Calculated properties

| Formula | Symmetry | Case | Theory | Remark | Result |
|---|---|---|---|---|---|
| Ti4CoAl7 | Pmmm, no. 47 | - | PBE | not the ground state | DOS within ~0.4 eV of E_F 0.667 states/eV per atom; spin polarization near the Fermi level -9.68 %; largest atomic spin magnetic moment 1.021 Bohr magnetons |
| Nb2S3Se | P3m1 | Br substituting for Se, 1 in 4 | PBE+D3(BJ) | - | DOS within ~0.4 eV of E_F 0.597 states/eV per atom |
| ZrTiSi2 | Pmn21, no. 31 | - | PBEsol | - | DOS within ~0.2 eV of E_F 0.296 states/eV per atom |
| Mg3Cd2Be2ZnS8 | P2 | - | PBE | - | computed bandgap 2.64 eV |
| (110)-oriented TiVSi4 surface | F222, no. 22 | thickness t = 4.1 Å | PBEsol | - | WF 4.01 eV |
| Ba3Mg2ZnB3O9F3 | R3, no. 146 | - | PBE | - | atomic volume 14.0 Å3/atom |
| Janus SnSSe | P3m1, no. 156 | two-dimensional (2D) nanosheet, 2-layer-thick film | LDA | doubtful | electron affinity (EA) 5.41 eV |
| Si4Ge3C | P-43m, no. 215 | Mg on the Si site, 1 in every 16 substituted | PBEsol | doubtful: it includes the strain energy of another functional's geometry | substitution energy E_sub 0.17 eV |
| (001)-oriented SrPtIn2 surface | Cmcm, no. 63 | thickness t = 7.9 Å | MACE-MPA-0 (machine-learned potential) | - | surface energy γ 0.72 J/m2 |
| BaSn3 | P63/mmc, no. 194 | - | LDA | - | DOS within ~0.4 eV of E_F 0.458 states/eV per atom |
| C15 CaRh2 | - | neutral Rh antisite on the Ca site, supercell of 24 atoms, under calcium-rich conditions | SevenNet-l3i5 (machine-learned potential) | - | defect formation enthalpy ΔH_f 2.84 eV |
| vacancy-ordered double perovskite cesium hexachloroplumbate(IV) | - | (111) face, thickness t = 12.5 Å | r2SCAN+D3(BJ) | - | valence band maximum below the vacuum level 7.33 eV |